Simulation summary

crystal & space group & case & theory & remark & result \\
\hline
tetragonal copper dialuminide (CuAl2) & I4/mcm & off-stoichiometric, +0.2 at.% Cu & RPBE + transition-state theory with r2SCAN vibrations & the same calculation in r2SCAN missed its lab check on diffusion in compounds; a lower path may exist & activation energy for net-transport (non-tracer) diffusion of whole formula units in the basal plane at 300 °C 1.68 eV; log10 D of whole formula units (D in cm²/s, net transport, not tracer) at 100 °C, perpendicular to the c axis -24.1; log10 D of whole formula units (D in cm²/s, net transport, not tracer) at 300 °C, perpendicular to the c axis -16.1; log10 D of whole formula units (D in cm²/s, net transport, not tracer) at 400 °C, perpendicular to the c axis -13.9 \\
a-InGaO (In:Ga = 2:1) & - & O atom (bonded to 3 In and 1 Ga; 3.42 Å from the defect) at an O vacancy (charge 0; the missing O was bonded to 1 In and 2 Ga; nearest metals Ga at 2.0 Å, In at 2.1 Å, Ga at 2.3 Å, In at 2.4 Å and In at 3.2 Å) & r2SCAN meta-GGA & not checked against measurements; a learned potential made the glass; with the core hole its sign may differ & initial-state contribution to the O 1s binding energy shift from the average over O atoms in the defect-free film 0.20 eV; initial-state O 1s core-level binding energy shift relative to the same atom in the defect-free structure 0.08 eV \\
gaseous Se(OH)(OEt) & - & name: ethoxo(hydroxo)selenium & ωB97M-V//ωB97X-D3(BJ) & - & Se 4p contribution to the hole orbital after ionisation without geometry relaxation 84 %; O 2p contribution to the hole orbital after ionisation without geometry relaxation 11 %; RMS radius of the orbital vacated by vertical ionization 1.5 Å \\
β-silicon nitride & - & (O_N + Ge_Si) complex, charge 0, spin 1/2, on the N site with 3 Si at a mean 1.73 Å, about Cs symmetry, nucleus: N with 3 Si at 1.75 to 1.76 Å, 2.55 Å from the atom with the most spin & HSE06 hybrid DFT & this charge is never the stable one & p-orbital spin population in the atom's PAW sphere 0.041 electrons \\
Hf-doped rutile TiO2 (4 Hf replacing Ti in 8 formula units) & - & stress-free monoclinic Cm structure, one SQS configuration, indexed on the ideal rutile cell with a ≤ b & DFT (PBEsol) & not checked against measurements & lattice parameter a 4.724 Å; unit-cell dimension b 4.724 Å; lattice parameter c 3.083 Å; unit-cell volume per formula unit (V/Z) 34.40 Å³; maximum lattice angle deviation from 90° 0.8 deg \\
melt-quenched amorphous InGaZnO4 (quench rate 270 K/ps) & - & In atom (neighbours O at 2.08, 2.15, 2.18 and 2.38 Å; nearest metal Ga at 2.99 Å; 1.13 Å from the defect) with the most spin in its sphere at an O vacancy (charge +1; the missing O was bonded to 2 In and 1 Ga; nearest metals In at 1.1 Å, In at 2.4 Å, Ga at 2.9 Å, Ga at 3.3 Å and Zn at 3.7 Å) & r2SCAN meta-GGA & not checked against measurements; a learned potential made the glass; the structure isn't a minimum in HSE06; this method's Ga and In couplings were 30 to 70% too small in two measured radicals; the isotropic part lacks core polarization; this form is never the stable one in HSE06 & isotropic ¹¹⁵In HFCC 3143 MHz; weakest principal hyperfine coupling to the indium-115 nucleus 3084 MHz; intermediate-magnitude principal value of the ¹¹⁵In hyperfine tensor 3086 MHz; ¹¹⁵In HFCC (largest-magnitude principal component) 3261 MHz \\
MoB & I41/amd & r2SCAN structure & LAK & - & resistivity–mean free path product for transport along a, constant-λ approximation 9.18 ×10⁻¹⁶ Ω m²; c-axis ρ₀λ figure of merit in the constant-mean-free-path approximation 14.1 ×10⁻¹⁶ Ω m²; ρ_0λ from the directionally averaged conductivity in the constant-mean-free-path approximation 10.4 ×10⁻¹⁶ Ω m² \\
I loss from SiI2N(CH3)2* to give SiIN(CH3)2* and I* on the Si-terminated (210) facet of TiSi (axis convention b < c < a) & - & - & harmonic transition-state theory on optB88-vdW//rev-vdW-DF2 & the same calculation in rev-vdW-DF2 missed its lab check on barriers & log10(k_f/s⁻¹) at 200 °C 11.7; log10(k_f/s⁻¹) at 300 °C 11.8; log10(k_f/s⁻¹) at 400 °C 11.9; 300 °C reverse rate constant per site at unit coverages, log10(k/s⁻¹) 10.6 \\
clean Ge(001)-2×1 & - & reaction SiH2Cl2(g) → SiH2Cl* + Cl* (dissociative adsorption; the two halves go to facing atoms of two dimer rows) at whichever two nearby dimer atoms give the lowest path (bare Ge and bare Ge), 2.56 nm² cell & HSE06-D3(BJ)//r2SCAN+rVV10 & not checked against measurements & precursor-state adsorption energy before reaction (negative = bound) -0.72 eV; reaction energy ΔE, separated reactants → product -1.29 eV \\
a-InZnO (In:Zn = 5:1) & - & In atom (bonded to 5 O; to 6 O without the defect; 2.61 Å from the defect) at an O vacancy (charge 0; the missing O was bonded to 3 In and 1 Zn; nearest metals In at 1.8 Å, Zn at 2.4 Å, In at 2.6 Å, In at 2.7 Å and In at 3.0 Å) & r2SCAN meta-GGA & such values missed their lab check, which had only other elements; a learned potential made the glass; it may ionize in a larger cell & QCC C_Q for In-115 145 MHz; asymmetry parameter η of the electric field gradient tensor 0.89 \\
gas-phase reaction InEt3 + H2O → InEt2(OH) + C2H6 & - & - & transition-state theory on r2SCAN-D4//PBE0-D3(BJ) & not checked against measurements; the barrier from the reactants' complex may be much higher & log10 of the pseudo-first-order rate constant in s⁻¹ at 100 Pa of co-reactant and 200 °C 0.6; log10 of the pseudo-first-order rate constant in s⁻¹ at 100 Pa of co-reactant and 300 °C 0.9; log10 of the pseudo-first-order rate constant in s⁻¹ at 100 Pa of co-reactant and 400 °C 1.2 \\
reactant complex of the gas-phase reaction Hf(CH3)2Cp2 + Si(OH)(OSiH3)3 → Hf(CH3)Cp2(OH) + Si(CH3)(OSiH3)3 & - & singlet; second reactant: a molecular model of a lone silanol; surface modeled: silica & PBE0-D3(BJ)//ωB97X-D3(BJ) & not checked against measurements & relative enthalpy at 298 K (vs. separated reactants) -32.3 kJ/mol \\